DFT results

| compound | case | theory | expectation value of the total spin-squared operator S² at r = 2 Å | expectation value of the total spin-squared operator S² at r = 2.2 Å | expectation value of the total spin-squared operator S² at r = 2.4 Å | expectation value of the total spin-squared operator S² at r = 2.6 Å | expectation value of the total spin-squared operator S² at r = 2.8 Å | expectation value of the total spin-squared operator S² at r = 3 Å |
|---|---|---|---|---|---|---|---|---|
| isolated neutral Ar–Mo diatomic system | lowest-energy state found, separate α and β spatial orbitals | scalar-relativistic r²SCAN | 12 | 12 | 12 | 12 | 12 | 12 |